We ran DFT-r2SCAN on orthorhombic VCu3Se2S2 (Cmm2) (remark: doubtful: it includes the strain energy of another functional's geometry) and found that its excess enthalpy over a mechanical mixture of P-43m Cu3VS4 and P-43m Cu3VSe4 is -2.508 meV per atom.